First-principles data

[DFT (PBEsol)] Li₂MgSiS₂Se₂ (Pm), Pm site ordering, fraction of unlike pairs = 58%: theoretical band gap = 2.6 eV